At the B3LYP-D4/C-PCM level, the aqueous first transition state of Si-O bond cleavage by anionic HF2⁻ in Si(CH3)2(OH)-OSi(OH)3, an OSG low-k cluster model (3 further explicit waters, etchant at 1 mol/L, associative path; at this point: Si-F forms) shows a d(Si–O) for the bond to the leaving group of 1.648 Å, an imaginary-mode frequency ν_i (magnitude) of 136 cm^-1, a silicon–fluorine separation along the forming bond of 2.266 Å and an angle θ between the incipient bond and the bond to the leaving group (LG) of 82 degrees.